Simulation summary

Crystal; Symmetry; Method; Theoretical bandgap [eV]
Cu3La7O16SrZn; No. 1; HSE; 0.4
C12H10Br2N2Zn; P-1; HSE; 3.3
FeF2; Pbca; HSE; 3.7
CsO5SeV; No. 4; HSE; 4.5
Na2Ni(SeO4)2·2H2O; No. 2; HSE; 5.3
C23H16S; No. 2; HSE; 3.0
CaS16Ti8; No. 164; HSE; 0.0
C9H11IO3; No. 2; HSE; 5.0
Br9Rb3Sc2; No. 194; r²SCAN+rVV10; 3.2
Ir2MgTi; No. 225; HSE; 0.5
IrRhSiZn; No. 216; HSE; 0.0
CsKO; No. 160; HSE; 2.5
BMnNa3O7P; No. 11; r²SCAN+U; 2.1
CaF12Hg4; No. 139; HSE; 0.0
MgScAlO4; R3m; HSE; 6.1
Eu2MgMoO6; No. 12; r²SCAN; 0.0